- bare GaAs(110) surface, surface Ga atom (bonded to 3 As, and to C of the adsorbate; 0.3 Å below the adsorbate-free surface's top heavy atom) beside intact adsorbed Pt(MeCp)Me3, coverage 0.74 × 10¹⁴ cm⁻²: PBEsol ΔSCF on r2SCAN+rVV10 geometries (remark: its lab check passed, but had no case like this; partly dissociated, with a bond stretched by over 18%) Ga 2p3/2 binding energy shift relative to the substrate peak -0.24 eV
- bare AlN(101̄0) surface, Ga atom (bonded to 3 C, and to N of the surface) of intact adsorbed GaEt3, coverage 1.08 × 10¹⁴ cm⁻²: PBEsol ΔSCF on r2SCAN+rVV10 geometries (remark: not checked against measurements; at best metastable, as a reacted form is lower) Ga 2p3/2 core-level binding-energy shift relative to Ga bonded to 3 C in gaseous GaEt3 -0.98 eV
- fluorinated β-Ga₂O₃(010) slab with terminal F at 2.9 per nm² and bridging F at 8.7 per nm², surface Ga atom (bonded to 2 O and 2 F, and to 2 Cl of the adsorbate; 0.9 Å below the adsorbate-free surface's top heavy atom) beside reacted HfCl4 (split into Cl3Hf (on F and Ga) and Cl (on Ga)), coverage 0.73 × 10¹⁴ cm⁻²: PBEsol ΔSCF on r2SCAN+rVV10 geometries (remark: its lab check passed, but had no case like this; the surface is metastable, as it has a lower form; other products may be lower) Ga 2p3/2 binding energy shift relative to the substrate peak 0.70 eV